Calculated properties

In2BiS4 (space group Imma) | PBEsol | electronic density of states near the Fermi level (within about 0.4 eV) 0.257 states/eV per atom
Al2BP3, slab cut parallel to the (100) plane, film thickness ~7 Å, plane indexed on the ordered lattice, As replacing the outermost P atoms | PBEsol | VBM depth below vacuum 5.31 eV
LiNbO3-type ZnSnO3 (space group R3c), Be substituting for Zn, 1 in 8 | r2SCAN+D3(BJ) | substitution energy E_sub -1.57 eV
(101)-oriented Co4Mn surface (space group I4/m), 8.7 Å thick layer | HSE06 (remark: doubtful: it includes the strain energy of another functional's geometry) | surface energy γ 2.32 J/m2
(100)-oriented RuTi2B2 surface (space group P4/mbm), 8.7 Å thick layer | mBEEF | electronic density of states near the Fermi level (within about 0.2 eV) 0.681 states/eV per atom
ZnHg3CdTe5 (space group R3m) | PBEsol | volume per atom 33.1 Å³ per atom
MgCdZn2Te4 (space group R3m), Bi substituting for Te (next to 1 Cd and 3 Zn), 1 in 16 | r2SCAN+rVV10 (remark: doubtful: the moment doesn't fit the electron count, so bands are partly filled on this k-mesh) | net μ_spin per cell 0.557 μB | maximum local spin moment 0.136 μB
Cu2PS4 (space group I-42m), (100) surface, 13.3 Å film | HSE06 | electronic density of states near the Fermi level (within about 0.2 eV) 0.617 states/eV per atom
(001)-oriented SrGeSe3 surface (space group C2/m), 14.1 Å thick layer | LDA | VBM depth below vacuum 4.96 eV
InBa3Se4Cl (space group I4/mcm), Hg_{In} defect, 1/4 substitution | r2SCAN | cell parameter a 8.593 Å | c 15.25 Å | ⟨d⟩ from the doped site to its 4 NNs 2.607 Å | lattice volume change on a per-atom basis -0.041 %
stibnite Sb2S3 (space group Pnma), Se substituting for S (3-fold site), 1 in 24 | r2SCAN+D3(BJ) | substitution energy E_sub 0.19 eV
AlV3 (space group Fm-3m), v_{Al}⁰ defect, V-rich environment, 32 atoms per supercell | SCAN+rVV10 (remark: doubtful: it includes the strain energy of another functional's geometry) | formation energy 2.22 eV
tungsten sulfoselenide (WSeS) (space group P-6m2) | r2SCAN+rVV10 | cell parameter a 3.236 Å | c 12.83 Å
Ta2Ti3C4 (space group C2/m) | SevenNet-l3i5 (machine-learned potential) | arithmetic mean of the Voigt and Reuss shear moduli 122.9 GPa | Hill Young's modulus EH 309.7 GPa | Poisson's ratio (Hill) 0.261 | polycrystalline longitudinal elastic wave velocity vl 6.575 km/s | transverse elastic wave velocity in the polycrystal 3.742 km/s | Debye temperature (elastic) 546.4 K
(100)-oriented AlIn2NAs2 surface (space group I-4m2), 7.9 Å thick layer | HSEsol | computed minimum direct band gap 0.515 eV
PdZr2Si2 (space group P4/mbm), Pd_{Zr}⁰ defect, periodic cell with 40 atoms | PBEsol (remark: doubtful: the average over energy may be far from the value at the Fermi level itself, and can even change the other way) | electronic density of states near the Fermi level (within about 0.4 eV) 0.447 states/eV per atom
Hf2RuRh (space group Fm-3m), Pd substituting for Rh, 1 in 8 | AM05 (remark: doubtful: it includes the strain energy of another functional's geometry) | substitution energy E_sub 0.52 eV
(110)-oriented AgPtLa2Mg4 surface (space group Amm2), 7.8 Å thick layer | r2SCAN+D3(BJ) | electronic density of states near the Fermi level (within about 0.2 eV) 0.712 states/eV per atom
SnPb3Se3Te (space group Amm2), Pb_{Sn}⁰ defect, periodic cell with 32 atoms | r2SCAN | computed energy separation between the highest filled and lowest empty states 0.134 eV
Pb5SSe4 (space group I4/m) | LDA (remark: doubtful: it includes the strain energy of another functional's geometry) | formation enthalpy -0.52 eV atom⁻¹
Mo2WSn2S10 (space group P1), In_{Sn} defect, 1/4 substitution | HSE06 (remark: doubtful: it includes the strain energy of another functional's geometry) | substitution energy E_sub 0.17 eV
MgY3Ag4 (space group P4/mmm), Cu substituting for Ag, 1 in 16 | PBEsol | electronic density of states near the Fermi level (within about 0.4 eV) 0.737 states/eV per atom
Os2NpSi2 (space group I4/mmm) | HISS | net spin moment 0.77 μB/atom
BaAuCu (space group P-6m2), Cd substituting for Au, 1 in 8 | r2SCAN (remark: doubtful) | substitution energy E_sub 1.06 eV
WRh2 (space group Pnma) | PBEsol | formation enthalpy -0.29 eV atom⁻¹
(100)-oriented Al4CuNiRu2 surface (space group I4mm), 8.0 Å thick layer | PBEsol | electronic density of states near the Fermi level (within about 0.2 eV) 0.549 states/eV per atom
RuFe2B3 (space group R32) | HSE06 | polycrystalline longitudinal elastic wave velocity vl 8.708 km/s | transverse elastic wave velocity in the polycrystal 5.069 km/s | Debye temperature (elastic) 818.1 K
Cu5NiPt2 (space group Pbam), V_{Cu}⁰ defect (site 2 of 3), periodic cell with 32 atoms | r2SCAN | electronic density of states near the Fermi level (within about 0.4 eV) 0.737 states/eV per atom
CrMgRbF6 (space group P312) | SCAN0 | computed max. energy gap near EF 7.784 eV | computed energy separation between the highest filled and lowest empty states 7.784 eV | maximum local spin moment 2.869 μB
InCd2CuS4 (space group I-42m) | PBEsol | cell parameter a 5.633 Å | c 11.41 Å | mass density 4.873 g/cm³ | mean NN distance 2.374 Å | average distance from Cd to its 4 nearest neighbors 2.516 Å
(001)-oriented NiZrSi2 surface (space group Cmcm), 3.8 Å thick layer | LDA (remark: doubtful: it includes the strain energy of another functional's geometry) | surface energy γ 1.91 J/m2
Ti2Zn3Al3 (space group Pmmm) | PBEsol (remark: doubtful: the average over energy may be far from the value at the Fermi level itself, and can even change the other way) | electronic density of states near the Fermi level (within about 0.4 eV) 0.355 states/eV per atom